Calculated properties

DFT (PBEsol) gives Al2Au3NiZr2 (space group P3m1, No. 156) a density of states within about 0.4 eV of the Fermi level of 0.483 states/eV per atom, a shear modulus (Hill average) of 62.20 GPa, a Young's modulus (Hill average) of 164.6 GPa, an elastic constant C11 of 238.0 GPa, an elastic constant C12 of 123.3 GPa and an elastic constant C13 of 100.5 GPa.
rVV10 predicts that a two-dimensional crystal of Hf3S10V2 (space group C2/m, No. 12) (2 monolayers) has a density of states within about 0.2 eV of the Fermi level of 0.370 states/eV per atom, a spin polarisation near the Fermi level of 91.90 % and a largest spin moment on one atom of 0.972 μB.
HISS gives BaPdSn(001) (space group P213, No. 198) (7.1 Å thick film) a computed band gap of 0.00 eV.
OFR2 predicts that the neutral V_Bi defect (site 1 of 3) in Bi2S3 (bismuth trisulfide) (space group P-1, No. 2) (30-atom host supercell, Bi-rich regime) (remark: doubtful: it includes the strain energy of another functional's geometry) has a formation energy of 2.85 eV.
HSE06+D3(BJ) gives the neutral V_I defect (site 3 of 3) in I3Y2 (space group C2/m, No. 12) (simulation box of 30 atoms) a computed widest gap near the Fermi level of 0.947 eV, a computed gap between filled and empty levels of 0.947 eV, a net spin moment of the cell of 1 μB and a largest spin moment on one atom of 0.155 μB.
WC predicts that Ba2NiO4 (space group I4/mmm, No. 139) (remark: doubtful: it includes the strain energy of another functional's geometry) has a formation energy of -2.08 eV per atom.
r2SCAN meta-GGA gives the Ge_Pd defect in B20 AlPd (1-in-16 replacement) (remark: doubtful) a substitution energy of 2.58 eV.
r2SCAN meta-GGA predicts that Cr2S4Zr(001) (space group C2/m, No. 12) (10.8 Å thick film) has a magnetic moment of 0.91 μB per atom.
DFT (PBEsol) gives the Co_Fe defect (next to 3 Fe and 5 Si) in Fe11Si5 (space group Pm-3m, No. 221) (1-in-22 replacement) a lattice constant a of 5.504 Å, a mean distance from the doped site to its 8 nearest neighbours of 2.390 Å and a change in volume per atom of 0.123 %.
DFT (PBEsol) gives CuSc3(010) (space group Immm, No. 71) (9.5 Å thick film) a surface energy of 1.20 J/m².
DFT (PBEsol) gives RhRu5(010) (space group Cm, No. 8) (6.7 Å thick film) a surface energy of 3.69 J/m².
r2SCAN+rVV10 predicts that C3Si2Ta (space group Cmc21, No. 36) has a volume of 11.3 Å³ per atom.
r2SCAN meta-GGA predicts that Sc3Si2Zn4(10-10) (space group P-62m, No. 189) (16.7 Å thick film) has a surface energy of 1.59 J/m².
r2SCAN meta-GGA predicts that GeO6V2 (space group C2/m, No. 12) has a density of states within about 0.2 eV of the Fermi level of 0.353 states/eV per atom, a spin polarisation near the Fermi level of 100 % and a largest spin moment on one atom of 0.899 μB.
MS-B86bl gives a two-dimensional crystal of C2MnO6 (space group R-3, No. 148) (1 layer thick) a largest spin moment on one atom of 2.803 μB.
DFT (PBEsol) gives AlC2Ti2V2Zn (space group Imm2, No. 44) a formation energy of -0.59 eV per atom.
MS0 predicts that the neutral Cu_Mg defect (4-fold site) in Co3CuMg2O8 (space group R3m, No. 160) (simulation box of 28 atoms) has a net spin moment of the cell of 5 μB and a largest spin moment on one atom of 0.765 μB.
r2SCAN meta-GGA gives Al3CuPd2(110) (space group P4/mmm, No. 123) (8.6 Å thick film) a density of states within about 0.2 eV of the Fermi level of 0.302 states/eV per atom.
r2SCAN+D3(BJ)-ATM predicts that the Br_I defect (site 1 of 2) in CsI6Rb2Y (space group R3, No. 146) (1-in-18 replacement) (remark: doubtful: it includes the strain energy of another functional's geometry) has a substitution energy of -0.61 eV.
r2SCAN meta-GGA predicts that AgTa7 (space group Im-3m, No. 229) has a volume of 17.8 Å³ per atom.
DFT (PBEsol) gives InScSe2 (space group R3m, No. 160) a formation energy of -1.17 eV per atom.
Experiment gives undoped CaTiO3 (perovskite, Pnma) a band gap of 3.5 eV (approximate). DFT-LDA gives the Lu_Ca defect in orthorhombic calcium titanium oxide (space group Pnma, No. 62) (1-in-8 replacement) a computed widest gap near the Fermi level of 2.572 eV and a computed gap between filled and empty levels of 0.000 eV.
DFT-LDA predicts that Co3AuSn2 (space group P-3m1) (remark: doubtful: it includes the strain energy of another functional's geometry) has a formation energy of 0.09 eV per atom.
HSE06 hybrid DFT predicts that the neutral V_Se defect (site 3 of 3) in ordered BaSe1.5S0.5 (space group P1, No. 1) (36-atom simulation cell, with respect to the elemental phases) (remark: doubtful: it includes the strain energy of another functional's geometry) has a formation energy of 0.92 eV.